Calculated properties

With PBEsol ΔSCF on r2SCAN+rVV10 geometries, we obtain for a C atom (in C3H9Si; bonded to 3 H and Si; one of 3 alike) of reacted SiMe3(NMe2) (split into C3H9Si (on O) and C3H9N (with CH3 from the slab, with no bond to the surface)) on (101) facet of SiO$_2$ in the α-cristobalite phase capped with 4.9 OCH$_3$ per nm² (surface coverage 0.61 nm⁻²) (remark: not checked against measurements; other products may be lower) a core-level C 1s binding-energy shift (relative to C bonded to 3 H and Si in gaseous SiMe3(NMe2)) of -1.03 eV.

With HSE06 ΔSCF on r2SCAN+rVV10 geometries, we obtain for a C atom (in C2H5Zn; bonded to 3 H and C) of the adsorbed product of the step O-H* + ZnEt2 → O-ZnEt* + C2H6 on amorphous HfO$_2$ bearing 6.7 OH groups per square nanometer (surface coverage 0.84 nm⁻²) (remark: not checked against measurements; one small patch, and a learned potential made the glass; the product may have lower forms) a core-level C 1s binding-energy shift (relative to C bonded to 3 H and C in gaseous ZnEt2) of -1.30 eV.